At the HSE06 + spin-orbit coupling level, the P_Si defect with 1 Ti and 2 Si in its coordination shell at site 5 in plane 1 of the Si/a-Ti₀.₅₀Si₀.₅₀ junction (wide sample 5) shows a segregation energy ΔE_seg vs. bulk of -1.15 eV and an electron SBH shift of 0.001 eV.